crystal	space group	functional	result
ThRhAs	Pnma	PBE	density 10.80 g/cm³; energy above competing phases -116 meV/atom; cohesive energy 6.17 eV/atom; states at Fermi level 0.21 per eV per atom
KFeO₂	Pna2₁	r²SCAN	density 3.31 g/cm³; cohesive energy 4.60 eV/atom